Within HISS, NbCo₆Si₅ (Cmmm, #65) (at 6 gigapascals) is found to have an atomic volume of 10.5 Å³ per atom.